Crystal  Symmetry  Theory  Remark  Magnetization M [μ_B/atom]
SiTeO5  Pna21  r²SCAN+rVV10  -  0.0
CoGaNbS5  P21/m  r²SCAN+rVV10  -  0.0
Ti4MoC3N2  P63/mmc  r2SCAN meta-GGA  -  0.0
Mo2Ga2C  P63/mmc  r2SCAN meta-GGA  -  0.0
VRh  I41/amd  r2SCAN meta-GGA  the magnetic order is undecided  0.0
Cu3NiO6  C2/m  r²SCAN+U  -  0.1
Sc2Zr2Ta7C9  R-3m  r2SCAN meta-GGA  -  0.0
Sc2GaTiO5  P21/m  r²SCAN+U  -  0.0
Sn2SbO6  P3  r²SCAN+rVV10  -  0.0
Cu2Hg2O5  P2/c  r²SCAN+rVV10  -  0.0
SrAgAl  Pmma  r2SCAN meta-GGA  -  0.0
MnRhO2(SeO3)  P-1  r²SCAN+U+rVV10  -  0.0